orthorhombic NaCN4H3O (space group Pmma, orthorhombic), free-standing 2D crystal, 2-layer by rev-vdW-DF2 (remark: doubtful) -> electron band mass 4.78 m₀
rhombohedral Ca4Pt3Ag (space group R-3m, rhombohedral) by MACE-MPA-0 (machine-learned potential) -> C44 21.82 GPa, isotropic Poisson ratio (VRH) 0.326, longitudinal wave speed cL in a polycrystal 3.440 km/s, aggregate shear-wave velocity VS 1.750 km/s, θD^el 208.2 K